Compound	Space group	Case	Method	Maximum dynamically screened moment of a d shell in the paramagnetic state [μ_B]	Maximum short-time (τ = 0) d-shell moment [μ_B]
MnCu5As	P4/mmm	at 5 GPa	PBEsol+DMFT	3.625	3.738